Calculated properties

TlNbI3Br2Cl (P1) was studied in vdW-DF-cx, where its heat of formation equals -0.72 eV atom⁻¹.
Within r²SCANh, HgTiO3 (R-3) is found to have a heat of formation of -2.12 eV atom⁻¹.
LaMgSb2 (Pbcm) was studied in optB86b-vdW, where its heat of formation equals -0.83 eV atom⁻¹.
Within HSE06, chalcopyrite CuAlS2 is found to have a heat of formation of -0.99 eV atom⁻¹.
Within r2SCAN, ScZrN2 (P4/mmm) is found to have a heat of formation of -2.11 eV atom⁻¹.
Within r²SCAN+rVV10, LiBO2 (P21/c) is found to have a heat of formation of -2.56 eV atom⁻¹. Measurements on it find a formation enthalpy of -1032.2 kJ/mol (298.15 K).
MgIr8Al7 (Pm-3m) was studied in r2SCAN, where its heat of formation equals -1.01 eV atom⁻¹.
MgIr2O6 (P321) was studied in r2SCAN, where its heat of formation equals -1.26 eV atom⁻¹.